Calculated properties

With DFT-HSE06, we obtain for Be4Zn2S3Se3 (P3m1) a calculated direct band gap of 3.568 eV and a hole effective mass (harmonic mean over directions) of 0.469 m_e.

Calculations on rock-salt strontium oxide (under an applied pressure of 4 GPa) with HSE06@PBE yield a calculated direct band gap of 5.047 eV. Measurements on SrO (NaCl structure, Fm-3m) at ambient pressure find a smallest direct gap of 5.79 eV (2 K, at X).

Calculations on Pb2Zn2SSe3 (R3m, rhombohedral) (constrained to the Hg2Zn2SSe3 lattice) with DFT-r2SCAN yield a calculated direct band gap of 1.237 eV.

With DFT-HSE06, we obtain for Mg2ZnO3 (Cc, monoclinic) ((001) in-plane biaxial strain of -1.2%) a calculated direct band gap of 4.249 eV.